Calculated properties

formula	space group	method	result
tetragonal Ce1 Ge3 Ir1	I4mm	r²SCAN	5d orbital population per Ce atom (occupied states) 2.1; Ce 5d-band center vs. EF (occupied states) -3.30 eV; 4f orbital population per Ce atom (occupied states) 1.2; Ce 4f-band center vs. EF (occupied states) -0.56 eV; 5d orbital population per Ir atom (occupied states) 8.1; Ir 5d-band center vs. EF (occupied states) -3.51 eV
tetragonal Sb1 Zn2 Zr1	I-4m2	r²SCAN	density of states at the Fermi level with spin-orbit coupling 0.33 per eV per atom
tetragonal ordered CuSe0.5S0.5	I-42d	r²SCAN	unscreened Drude plasma energy 5.07 eV; minimum unscreened ħω_p over polarizations 4.89 eV; lowest plasmon energy 2.48 eV; spectral width of the transmission window above the plasmon 0.06 eV; localised surface plasmon Q factor (−ε1/ε2) for 633 nm light 4.5; solar absorptivity of the opaque material 25 %
orthorhombic Ir3 Nb2 Ru3	Pmmm	r²SCAN	imaginary part of the dielectric constant due to interband transitions at 3 eV 34; imaginary part of the dielectric constant due to interband transitions at 5 eV 12